DFT results

FeCo₆Pt [P4/mmm, #123], neutral V_Co center (next to 8 Co and 4 Pt), 32-site supercell by PBEsol => mean radial displacement of the defect's first coordination shell (positive outward) -0.010 Å, displacement d_max of the most displaced host atom 0.085 Å